glassy Zr2Al2O7, reaction Zr-O + NH3 → Zr-NH2 + H-O of one molecule with one Zr-O bond, one typical site with d(Zr–O) = 2.17 Å, CN(attacked Zr) = 8 O, CN(leaving O) = 1 Al + 2 Zr, angles at O = 97° and 112° to this bond
functional: r²SCAN+rVV10
remark: this method missed its lab check on reaction energies; a learned potential made the glass; other bonds change too; the search is unsure in glasses with a metal; the attacked bond doesn't fully break
reaction energy ΔE referenced to the isolated molecule and the bare glass, negative if favorable: 2.52 eV

wurtzite GaN [P6_3mc], (Zn_Ga + V_N) complex, charge +1, spin 1/2, about Cs symmetry, nucleus: Ga with 4 N at 1.93 to 1.98 Å, 3.08 Å from the atom with the most spin, mean of 2 alike
functional: DD-PBE0 on HSE06 geometries
remark: this charge is never the stable one; rough, as it's sensitive to the k-mesh; the isotropic part lacks core polarization
isotropic hyperfine parameter a(⁶⁹Ga): 31.0 MHz
b(⁶⁹Ga) (axial hf term, A∥ = a + 2b): 1.88 MHz

non-crystalline Ga-Zn oxide of metal composition Ga:Zn = 1:2, O atom (neighbours Ga at 1.86 Å (which has 4 O), Ga at 2.01 Å (5 O), Zn at 2.07 Å (4 O), Zn at 2.37 Å (4 O)), undefected host, quenched structure no. 3, broadening width 1 eV, energies corrected to reproduce the experimental peak in ZnO
functional: r²SCAN with half a core hole
remark: such values missed their lab check; a learned potential made the glass
oxygen K-edge photoabsorption onset (defined by σ reaching 0.25 Mb): 532.02 eV
O K-edge XAS intensity-weighted average energy (IWAE, 528–548 eV): 538.92 eV
O K-edge XANES peak energy (peak 1 of 2): 537.3 eV
O K-edge NEXAFS peak energy (2nd peak out of 2): 541.1 eV

β-Si3N4(0001) (6.0 NH2/nm², 6.0 NH/nm²), C atom (in C6H14O3V; bonded to H, O and 2 C; one of 2 alike) of the adsorbed product of the step N-H* + VO(OiPr)3 → N-VO(OiPr)2* + iPrOH, 0.67 nm⁻² coverage
functional: HSE06 ΔSCF on r²SCAN+rVV10 geometries
remark: its lab check passed, but had no case like this; the product may have lower forms
BE(C 1s) relative to E_vac of the surface prior to adsorption (single-line experimental calibration): 290.79 eV

H(ads) on Rh(211) precovered with acac (C5H7O2) at 1.7 ligands/nm², 1.78 nm² cell, acac: acetylacetonate
functional: r²SCAN+rVV10//rev-vdW-DF2
remark: the same calculation in rev-vdW-DF2 missed its lab check on clean surfaces; the slab's lower magnetic state isn't used; the clean surface's cell may differ in width
adsorption energy difference from the bare surface (positive if weaker): -0.01 eV

cubic BN [F-43m], (V_B + H_i) complex, charge +1, spin 3/2, about C3v symmetry, nucleus: B with 4 N at 1.55 to 1.56 Å, 3.12 Å from the atom with the most spin, mean of 3 alike
functional: PBEsol on HSE06 geometries
remark: a state with opposed spins is lower; not HSE06's ground state; not a gapped ground state in this method
isotropic hyperfine parameter a for ¹¹B: -0.68 MHz
¹¹B anisotropic hyperfine constant b (A∥ = a + 2b): 0.36 MHz
nuclear quadrupole coupling constant of ¹¹B: 0.12 MHz
Voronoi spin population of the atom: 0.003 electrons

normal Si-Si bond with an extra F atom near the interface of SiO2 on the (001) face of Si0.5Ge0.5 strained to Si, depth in Si0.5Ge0.5 = 1.6 Å, relative to interface 1
functional: hybrid DFT (HSE06)
remark: one site in one model; the passivant doesn't stay bonded at the defect; its depth differs with its charge; not checked against measurements
E_bind of F (isolated-atom reference, positive = stable against loss of the atom), same charge 0 with and without the atom: 3.50 eV

cubic In2O3, (Zn_In + Zn_In) complex, charge -1, spin 1/2, on the In site with 6 O at a mean 2.18 Å and the In site with 6 O at a mean 2.19 Å, about C1 symmetry, nucleus: In with 6 O at 2.15 to 2.26 Å, 4.06 Å from the atom with the most spin
functional: hybrid DFT (HSE06)
remark: this charge is never the stable one; the isotropic part lacks core polarization
isotropic hyperfine coupling constant a_iso for ¹¹⁵In: -44.0 MHz
anisotropic ¹¹⁵In hyperfine interaction constant b (A∥ = a + 2b): 0.84 MHz